Calculated properties

We ran transition-state theory on r2SCAN+rVV10 (no better than guessing on published processes) on the initial uptake of HfCl4 after the inhibitor acetylacetone (enol) (100 Pa; a layer with a one-molecule gap in each cell wherever it stays) on bare C54-TiSi2(001) versus amorphous SiO2 with 4.1 OH per nm² (precursor at 10 Pa) (remark: this method missed its lab check on sticking probabilities; first steps on ideal surfaces, not a film's selectivity; one patch of a glass that a learned potential made; the slab has a lower form; this approach missed its lab check on selectivity; uptake on TiSi2(001) may be too high) and found that its log10 of the uptake rate on TiSi2(001) over that on SiO2 (150 °C) is 0.0, its log10 of the uptake rate on TiSi2(001) over that on SiO2 (250 °C) is 0.0 and its log10 of the uptake rate on TiSi2(001) over that on SiO2 (350 °C) is 0.0.